First-principles data

Task: estimate the r2SCAN meta-GGA result for O vacancy in a-InGaZnO$_4$ (quench rate 270 K/ps) (S4 (168-atom structural model)) (remark: a learned potential made the glass; not checked against measurements; corrected for the glass's own relaxation).
Answer: effective long-range hopping barrier with the deepest site as energy zero, charge +2 1.77 eV